First-principles data

Task: estimate the HSE06+D3 result for triclinic C18H12N4 (P-1) (+3% biaxial strain in (001), no Poisson relaxation) (remark: doubtful).
Answer: conduction-band effective mass 1.61 m₀

Task: estimate the MS2 result for MgAgAs-type TiPtGe (biaxially strained by +2.4% in the (110) plane).
Answer: computed smallest valence-to-conduction band gap at the same k-point 1.700 eV

Q: What does SevenNet-0 (machine-learned potential) give for hexagonal intermetallic HfPdNiAl (P-6m2)?
A: The Voigt–Reuss–Hill shear modulus is 39.82 GPa, the VRH-averaged elastic modulus E is 110.2 GPa, the total energy with respect to the P-3m1 structure is 12.59 meV atom⁻¹, the VRH Poisson's ratio is 0.384, the longitudinal wave speed c_L in a polycrystal is 4.678 km/s and the transverse acoustic velocity v_T in polycrystalline form is 2.028 km/s.

Task: estimate the DFT-r2SCAN result for orthorhombic manganese tetraboride (Immm) (shear strain of +4.5% between the [001] and [100] directions).
Answer: mean nearest-neighbor separation 1.773 Å, shortest B–neighbor distance in the first coordination shell 1.705 Å and longest B bond length in the first coordination shell 2.218 Å

Task: estimate the DFT-r2SCAN result for tetragonal PbSi3 (lead silicide) (P-4m2).
Answer: elastic stiffness constant C33 115.3 GPa, elastic stiffness constant C44 54.19 GPa, VRH Poisson's ratio 0.235, longitudinal wave speed c_L in a polycrystal 5.097 km/s, transverse acoustic velocity v_T in polycrystalline form 2.999 km/s and Debye temperature from elastic constants 341.6 K

Task: estimate the DFT-HSE06 result for trigonal Bi1 Ge1 Na1 Te3 (P3m1) (ε_[0001] = -1%, uniaxial).
Answer: computed smallest valence-to-conduction band gap at the same k-point 1.544 eV, harmonic mean of the directional hole effective masses 0.446 m₀, strain energy E_s 0.393 meV atom⁻¹ and uniaxial normal stress (compression negative) -0.385 GPa

Task: estimate the DFT-HSE06 result for tetragonal intermetallic Nb2Mn (I4/mmm).
Answer: elastic stiffness constant C13 142.5 GPa, elastic stiffness constant C33 338.9 GPa, elastic stiffness constant C44 99.49 GPa, VRH Poisson's ratio 0.300, longitudinal wave speed c_L in a polycrystal 6.333 km/s and transverse acoustic velocity v_T in polycrystalline form 3.384 km/s

Task: estimate the DFT-PBEsol result for orthorhombic intermetallic CrNi3Al2 (Cmmm).
Answer: V/N 12 Å³/atom

Q: What does DFT (LDA) give for alpha-SnO (P4/nmm) (+1.2% uniaxial strain along [110])?
A: The N(E) within ~0.2 eV of E_F is 0.065 states/eV per atom, the strain energy E_s is 1.349 meV atom⁻¹ and the uniaxial normal stress (compression negative) is 2.212 GPa.

Task: estimate the r²SCAN+D3(BJ) result for tetragonal copper dioxide (P4_2/mnm).
Answer: N(E) within ~0.2 eV of E_F 0.656 states/eV per atom and total energy with respect to the Cmcm structure -94.18 meV atom⁻¹

Q: What does DFT-r2SCAN give for orthorhombic intermetallic TiRu6Al (Pmm2)?
A: The 589 nm reflectivity is 66.49 %, the refractive index at 589 nm is 4.209, the optical extinction coefficient at a wavelength of 589 nm is 4.808, the refractive index at 193 nm is 0.909 and the optical extinction coefficient at a wavelength of 193 nm is 2.619.

Task: estimate the PET-MAD-S 1.6 (machine-learned potential) result for tetragonal intermetallic Cu3ZnAl2 (P4/mmm).
Answer: bulk modulus 119 GPa

Q: What does DD-r²SCANH give for tetragonal O2 Pb2 Se2 Zr1 (I4/mmm) (+3% strain along [110], no Poisson relaxation)?
A: The computed energy band gap is 2.0 eV.

Task: estimate the DFT-HSE06 result for hexagonal neptunium(III) fluoride (P6_3/mmc) (remark: doubtful).
Answer: computed energy band gap 0.0 eV

Task: estimate the DFT-PBEsol result for trigonal Al2 As1 In1 N2 (P3m1).
Answer: E_form -0.8 eV per atom

Q: What does PET-OMat-S (machine-learned potential) give for CaGd3Cd12 (P-6m2)?
A: The min. optical phonon freq. at Γ (imag. as negative) is 37.54 cm-1.